## AuGa2 in P-3m1
PET-OMat-S (machine-learned potential) results
C44: 29.29 GPa
Poisson's ratio νH in the Hill approximation: 0.345
longitudinal sound speed in the polycrystalline material: 3.055 km s⁻¹
transverse wave speed cT in a polycrystalline solid: 1.484 km s⁻¹
elastic Debye temperature θD: 187.5 K
experiment: AuGa2 (CaF2 type, Fm-3m): Debye temperature = 192 K (calorimetric, from 1.4-4.2 K heat capacity, low-temperature calorimetry)

## MgZn4S4Se in R3m
MACE-MPA-0 (machine-learned potential) results
C44: 23.20 GPa
Poisson's ratio νH in the Hill approximation: 0.311
longitudinal sound speed in the polycrystalline material: 5.135 km s⁻¹
transverse wave speed cT in a polycrystalline solid: 2.691 km s⁻¹
elastic Debye temperature θD: 322.1 K

## MgFe6Ga6 in P6/mmm
MACE-MPA-0 (machine-learned potential) results
C44: 47.54 GPa
Poisson's ratio νH in the Hill approximation: 0.272
longitudinal sound speed in the polycrystalline material: 5.219 km s⁻¹
transverse wave speed cT in a polycrystalline solid: 2.919 km s⁻¹
elastic Debye temperature θD: 400.7 K

## KGaSe2 in I-42d
PBEsol results
C44: 13.46 GPa

## NiFe3O6 in R3
CHGNet 0.3.0 (machine-learned potential) results
C44: 47.51 GPa
Poisson's ratio νH in the Hill approximation: 0.307
longitudinal sound speed in the polycrystalline material: 5.780 km s⁻¹
transverse wave speed cT in a polycrystalline solid: 3.049 km s⁻¹
elastic Debye temperature θD: 465.1 K

## PbSi4C5 in I-4m2
PET-OMat-S (machine-learned potential) results
C44: 162.4 GPa

## SiGe in R3
PET-OMat-S (machine-learned potential) results
C44: 44.35 GPa

## B2 YAu
AM05 results
C44: 44.80 GPa
Poisson's ratio νH in the Hill approximation: 0.327
longitudinal sound speed in the polycrystalline material: 3.854 km s⁻¹
transverse wave speed cT in a polycrystalline solid: 1.954 km s⁻¹
elastic Debye temperature θD: 231.7 K

## BaSrNb2O6 in P4/mmm
MACE-MPA-0 (machine-learned potential) results
C44: 54.16 GPa
Poisson's ratio νH in the Hill approximation: 0.306
longitudinal sound speed in the polycrystalline material: 6.553 km s⁻¹
transverse wave speed cT in a polycrystalline solid: 3.465 km s⁻¹
elastic Debye temperature θD: 479.2 K

## Cr4GaSiC2 in P-6m2
PET-OMat-S (machine-learned potential) results
C44: 123.2 GPa
Poisson's ratio νH in the Hill approximation: 0.256
longitudinal sound speed in the polycrystalline material: 7.193 km s⁻¹
transverse wave speed cT in a polycrystalline solid: 4.121 km s⁻¹
elastic Debye temperature θD: 615.1 K

## Fe3Pd2 in P4/mmm
SevenNet-l3i5 (machine-learned potential) results
C44: 59.02 GPa
Poisson's ratio νH in the Hill approximation: 0.383
longitudinal sound speed in the polycrystalline material: 5.300 km s⁻¹
transverse wave speed cT in a polycrystalline solid: 2.307 km s⁻¹
elastic Debye temperature θD: 325.8 K

## NiCdTi2O6 in R3
CHGNet 0.3.0 (machine-learned potential) results
C44: 33.39 GPa
Poisson's ratio νH in the Hill approximation: 0.347
longitudinal sound speed in the polycrystalline material: 5.906 km s⁻¹
transverse wave speed cT in a polycrystalline solid: 2.856 km s⁻¹
elastic Debye temperature θD: 426.8 K

## Re2AuGa in P4/mmm
PET-OMat-S (machine-learned potential) results
C44: 155.1 GPa
Poisson's ratio νH in the Hill approximation: 0.336

## AlB2N2P in P3m1
MACE-MPA-0 (machine-learned potential) results
C44: 89.96 GPa
Poisson's ratio νH in the Hill approximation: 0.340
longitudinal sound speed in the polycrystalline material: 9.954 km s⁻¹
transverse wave speed cT in a polycrystalline solid: 4.903 km s⁻¹
elastic Debye temperature θD: 770.0 K

## Ni3Au5 in P4mm
PET-OMat-S (machine-learned potential) results
C44: 49.70 GPa

## WNbSi4 in P4/mmm
MACE-MPA-0 (machine-learned potential) results
C44: 156.4 GPa
Poisson's ratio νH in the Hill approximation: 0.236
longitudinal sound speed in the polycrystalline material: 7.715 km s⁻¹
transverse wave speed cT in a polycrystalline solid: 4.534 km s⁻¹
elastic Debye temperature θD: 620.1 K